DFT results

1. InGa4As2Sb3 (space group F222): r²SCAN a-axis lattice constant 6.024 Å, b 6.024 Å, unit cell dimension c 30.31 Å